Simulation summary

r2SCAN predicts that Sc2Pt [Pnma, No. 62] has a calculated band-gap energy of 0.0 eV. PBEsol predicts that Rb2KTbF6 [R3, No. 146] (remark: 4f levels left out) has a calculated band-gap energy of 6.3 eV.